cubic Rh3Ge7 (211) surface (Im-3m, cubic); r2SCAN; surface energy 0.8 J/m^2
monoclinic V2W5Mo5 (C2/m, monoclinic); r2SCAN; bulk modulus B 281 GPa
monoclinic Gd3(BO3)2(OH)3 (Cc, monoclinic); r2SCAN; formation energy from the elements -2.8 eV per atom
Mo2AlGe3 (P1); r2SCAN; V/N 15 Å³/atom
orthorhombic Sr2TaO3N (Immm, orthorhombic); r2SCAN; formation energy from the elements -2.7 eV per atom
rhombohedral Ag24SeS7F8 (R3, rhombohedral); r2SCAN; formation energy from the elements -0.6 eV per atom
cubic Cd7ZnTe8 (F-43m, cubic); r2SCAN+rVV10; calculated VBM–CBM gap 1.2 eV
tetragonal ThPt2Zn4 (101) surface (I4/mmm, tetragonal); r2SCAN; vacuum work function 3.4 eV
TaMn3 (P3m1), (01-11) surface; r2SCAN; surface energy 2.4 J/m^2
orthorhombic Cd3Te2S (Imm2, orthorhombic), neutral S vacancy defect (Vac(S)), sulfur-rich environment; r2SCAN+rVV10; defect formation energy 2.8 eV
CuPt-ordered GaAlAs2 (11-20) surface; RPBE; O adsorption energy (RPBE) 0.28 eV; RPBE adsorption energy of CO -0.37 eV; RPBE adsorption energy of O relative to that of CO 0.64 eV
Ag2MgGeTe4 (I-42m); HSE06; calculated VBM–CBM gap 0.8 eV
monoclinic Ag2HgGeSe2S2 (C2, monoclinic); HSE06; calculated smallest valence-to-conduction band separation at the same k-point 0.90 eV; calculated fundamental gap including spin–orbit effects 0.86 eV; mass density 5.92 g cm⁻³; energy relative to the most stable decomposition products 12 meV atom⁻¹
tetragonal TiMo7 (P4/mmm, tetragonal); r2SCAN; bulk modulus B 252 GPa
triclinic Hf15HgC8N8 (P1, triclinic); r2SCAN; V/N 12 Å³/atom
α-MgPd3 (I4/mmm), (114) surface, slab: large; RPBE; O adsorption energy (RPBE) 0.99 eV; RPBE adsorption energy of CO -1.75 eV; RPBE adsorption energy of O relative to that of CO 2.749 eV